Computed values

IrAl (space group P3m1), -1% biaxial strain in the (0001) plane by MACE-MPA-0 (machine-learned potential) => strain-induced change in total energy 3.073 meV/atom, half-trace of the in-plane stress tensor (compression negative) -3.470 GPa
TiSiO4 (titanium orthosilicate) (space group Cmmm), (001) plane strained biaxially by -0.75% by rigid-ion Morse (force field) => strain-induced change in total energy 1.504 meV/atom, half-trace of the in-plane stress tensor (compression negative) -3.485 GPa